DFT results

Crystal	System	Functional	Calculated band gap [eV]
WSe₂	freestanding sheet, on the lattice of WS2	PBE0@PBE	2.61
rhombohedral perovskite KNbO₃	-	GW (G0W0 from PBEsol)	3.53